{"compound": "Cs3Ag2AuCl6", "space_group": "C2/m", "method": "LDA", "remark": "without LO-TO splitting", "ω_max(Γ) [cm-1]": 360}
{"compound": "Rb2MgSiSe4", "space_group": "I-42m", "method": "TASK", "harmonic average of the effective mass of holes over crystal directions [m0]": 1.643}
{"compound": "In2Ga2SSe3", "space_group": "Pm", "system": "-3% biaxial strain in the (001) plane", "method": "HSE06+D3(BJ)", "remark": "without LO-TO splitting", "ω_max(Γ) [cm-1]": 332}
{"compound": "CaAg3Al2", "space_group": "Cmmm", "method": "PBEsol", "intrinsic resistivity at 300 K [μΩ-cm]": 11.6}
{"compound": "NaRb4NBr2", "space_group": "R-3m", "method": "MACE-MPA-0 (machine-learned potential)", "remark": "doubtful: it relaxed to a cell whose proportions differ from the given one's by over 8%", "formation energy from the elements [eV/atom]": -0.59}
{"compound": "SrAgO2", "space_group": "C2/m", "system": "+2.4% uniaxial deformation along [001], cell otherwise fixed", "method": "PBEsol", "remark": "doubtful", "mean electronic dielectric constant ε∞": 10.49, "n∞ (orientational average)": 3.238}
{"compound": "MgMoN2", "space_group": "P63/mmc", "system": "+2% uniaxial deformation along [0001], cell otherwise fixed", "method": "AM05", "static dielectric constant κ": 15.7}
{"compound": "LiRh2In", "space_group": "Fm-3m", "method": "r2SCAN", "formation energy from the elements [eV/atom]": -0.34}
{"compound": "Sn3Ge3Si4", "space_group": "R3m", "method": "N12", "density of states N(E) averaged over approximately EF ± 0.2 eV [states/eV per atom]": 0.061}
{"compound": "Hf3AgCu2", "space_group": "P4/mmm", "method": "PBEsol", "B0 [GPa]": 136}
{"compound": "LaYRhPd", "space_group": "Amm2", "system": "on the lattice of LaYRhNi", "method": "PBEsol", "density of states N(E) averaged over approximately EF ± 0.2 eV [states/eV per atom]": 0.590, "average vF [10⁵ m/s]": 4.690, "unscreened plasma energy averaged over polarisation directions [eV]": 4.344, "orientationally averaged ρλ figure of merit [10⁻¹⁶ Ω m²]": 13.57}
{"compound": "ScPdPtZn", "space_group": "F-43m", "method": "PET-OMat-S (machine-learned potential)", "remark": "without LO-TO splitting", "ω_max(Γ) [cm-1]": 230}